First-principles data

When a surface Ir atom (bonded to 9 Ir, and to W of the adsorbate; level with the adsorbate-free surface's top heavy atom; one of 2 alike) beside reacted W(CO)6 (split into C4O4W (on Ir) and 2 × CO (on Ir)) on Ir(111) (clean surface) (coverage 0.98 per nm²) is calculated with r2SCAN on r2SCAN+rVV10 geometries (remark: other products may be lower), the ground-state q_Bader(Ir) is -0.21 e, the Bader charge on Ir in the core-hole state, including the charge of the hole is -0.35 e and the initial-state Ir 4f7/2 CLS range over like atoms (max − min) is 0.16 eV.